First-principles data

C2H4 on clean Co(0001), coverage 1.19 × 10¹⁴ cm⁻², molecular state by RPBE => d_min(C_ads-Co_surf) 2.09 angstrom